Ag3Ga6Al (P-3m1); r2SCAN; G: 24.0 GPa; Young's modulus of elasticity: 65.2 GPa; Poisson coefficient: 0.36; ρ: 7.46 g cm⁻³; bulk modulus: 76.4 GPa; elastic anisotropy index Aᵁ: 1.1
Fe2Ir5V (Fmm2, orthorhombic); r2SCAN; G: 128 GPa; Young's modulus of elasticity: 334 GPa; Poisson coefficient: 0.31; ρ: 17.2 g cm⁻³; bulk modulus: 287 GPa; elastic anisotropy index Aᵁ: 0.57